First-principles data

When the (0001) surface of Hg3Li (P6_3/mmc, No. 194) (slab thickness = 9.6 Å) is calculated with r²SCAN (remark: doubtful), the DOS within ~0.2 eV of EF is 0.486 states/eV per atom.
We ran PBE+D3 on the (11-20) surface of SrZnAlSi2 (P3m1, No. 156) (slab thickness = 8.3 Å) and found that its DOS within ~0.2 eV of EF is 0.565 states/eV per atom.
We ran LDA on Pt2Mo-type VNi2 (Immm, No. 71) and found that its DOS within ~0.2 eV of EF is 0.849 states/eV per atom and its ⟨vF⟩ is 3.527 10⁵ m/s.
When FeS (Pnma, No. 62) is calculated with optB86b-vdW, the DOS within ~0.2 eV of EF is 0.724 states/eV per atom.
When the (0001) surface of hcp Zn (P6_3/mmc, No. 194) (slab thickness = 12.0 Å) is calculated with PBE, the DOS within ~0.2 eV of EF is 0.160 states/eV per atom.
We ran PBEsol on a (100)-cut slab of RuO2 (ca. 9 Å thick, outermost oxygen exchanged for sulfur) and found that its DOS within ~0.2 eV of EF is 0.681 states/eV per atom.
When FeCoNi (I4mm, No. 107) is calculated with PBEsol, the DOS within ~0.2 eV of EF is 1.140 states/eV per atom, the ⟨vF⟩ is 2.621 10⁵ m/s, the DOS spin polarization near EF is -65.26 % and the maximum local spin moment is 2.471 Bohr magnetons.
When the (110) surface of RuNi (P4/mmm, No. 123) (slab thickness = 16.5 Å) is calculated with PW91, the DOS within ~0.2 eV of EF is 1.529 states/eV per atom.
When the (11-20) surface of HfZr (P-6m2) (6.3 Å film) is calculated with PBEsol (remark: doubtful), the DOS within ~0.2 eV of EF is 1.116 states/eV per atom.
When TaSnTe4 (P2/m, No. 10) is calculated with PBE+D3(BJ), the DOS within ~0.2 eV of EF is 0.425 states/eV per atom.
We ran r²SCAN on the (010) surface of ZrNbZn2 (Amm2) (7.9 Å film) and found that its DOS within ~0.2 eV of EF is 1.008 states/eV per atom.
When the (110) surface of δ-TiN (slab thickness = 5.9 Å) is calculated with PBE, the DOS within ~0.2 eV of EF is 0.518 states/eV per atom.
We ran rev-vdW-DF2 on Pt2Si3 (P6_3/mmc, No. 194) and found that its DOS within ~0.2 eV of EF is 0.310 states/eV per atom.
We ran r²SCAN on a (101) film of CuO (about 8 Å thick) and found that its DOS within ~0.2 eV of EF is 0.677 states/eV per atom.
We ran vdW-DF-cx on TaNb2Se6 (C2/m, No. 12) and found that its DOS within ~0.2 eV of EF is 0.440 states/eV per atom.
We ran PBE on the (11-20) surface of NbW2CN2 (P-6m2) (7.2 Å film) and found that its DOS within ~0.2 eV of EF is 0.461 states/eV per atom.
We ran r²SCAN on the (11-20) surface of ZrTiVN3 (P3m1, No. 156) (slab thickness = 6.1 Å) and found that its DOS within ~0.2 eV of EF is 0.450 states/eV per atom.
We ran PBEsol on the (11-20) surface of hcp Fe (P6_3/mmc, No. 194) (slab thickness = 4.9 Å) (remark: doubtful) and found that its DOS within ~0.2 eV of EF is 2.208 states/eV per atom.
When the (001) surface of rock-salt NbC (slab thickness = 6.7 Å) is calculated with PBE, the DOS within ~0.2 eV of EF is 0.406 states/eV per atom.
When the (101) surface of Sr2Cu6P5 (I4/mmm, No. 139) (slab thickness = 8.1 Å) is calculated with PBE (remark: doubtful), the DOS within ~0.2 eV of EF is 0.266 states/eV per atom.
When the (110) surface of Y2PtZn (P4/mmm, No. 123) (slab thickness = 7.5 Å) is calculated with PBE, the DOS within ~0.2 eV of EF is 0.763 states/eV per atom.
We ran PBE on CaAg (Cmcm, No. 63) and found that its DOS within ~0.2 eV of EF is 0.596 states/eV per atom and its ⟨vF⟩ is 5.560 10⁵ m/s.
We ran PBEsol on LaPt2GeSi (Pmm2, No. 25) and found that its DOS within ~0.2 eV of EF is 0.542 states/eV per atom, its G_VRH is 44.64 GPa and its Hill-averaged Young's modulus is 121.8 GPa.
When the (11-20) surface of CoNiAs2 (P-3m1, No. 164) (slab thickness = 3.6 Å) is calculated with PBEsol, the DOS within ~0.2 eV of EF is 0.555 states/eV per atom.
We ran r²SCAN on the (110) surface of AuIn (P4/mmm) (5.3 Å film) and found that its DOS within ~0.2 eV of EF is 0.384 states/eV per atom.
When the (010) surface of Ti2Nb3CN4 (Immm) (8.6 Å film) is calculated with PBEsol, the DOS within ~0.2 eV of EF is 0.383 states/eV per atom.
We ran PW91 on the (10-11) surface of anti-CdI2-type Ti2O (P-3m1, No. 164) (slab thickness = 11.4 Å) and found that its DOS within ~0.2 eV of EF is 0.592 states/eV per atom.
When the (100) surface of TiWO4 (I-4m2, No. 119) (slab thickness = 7.8 Å) is calculated with r²SCAN, the DOS within ~0.2 eV of EF is 0.143 states/eV per atom.
When a (001)-cut slab of NiSi (roughly 8 angstroms thick) is calculated with WC (remark: doubtful), the DOS within ~0.2 eV of EF is 0.507 states/eV per atom.
When the (110) surface of L10 FeNi (P4/mmm) (8.7 Å film) is calculated with WC, the DOS within ~0.2 eV of EF is 0.877 states/eV per atom, the DOS spin polarization near EF is -54.26 % and the maximum local spin moment is 2.905 Bohr magnetons.
We ran PBEsol on a (110) film of ScN (about 10 Å thick, with Ti for the outermost Sc) and found that its DOS within ~0.2 eV of EF is 0.403 states/eV per atom, its DOS spin polarization near EF is 39.38 % and its maximum local spin moment is 0.335 Bohr magnetons.
When a two-dimensional structure of PdTiMoS6 (Cm, No. 8) (2 monolayers) is calculated with PBE+D3(BJ), the DOS within ~0.2 eV of EF is 0.225 states/eV per atom.